DFT results

compound & symmetry & system & theory & calculated direct band gap [eV] \\
\hline
Lu2MoO6 & I-42m & (101) surface, 7.7 Å film & HSE06 hybrid DFT & 5.195 \\